DFT results

r²SCAN run on BaPt3Cu2 (P6/mmm), -1.2% uniaxial strain along [0001] finished: density of states within about 0.2 eV of the Fermi level = 0.500 states/eV per atom, energy relative to the unstrained cell = 1.675 meV/atom, uniaxial stress, positive in tension = -2.061 GPa
PET-OMat-S (machine-learned potential) run on FeCdRbCsH₆ (No. 156) finished: elastic constant C44 = 8.47 GPa, Poisson's ratio (Hill average) = 0.237, longitudinal speed of sound in a polycrystal = 3.200 km/s, transverse speed of sound in a polycrystal = 1.879 km/s, elastic Debye temperature = 240.4 K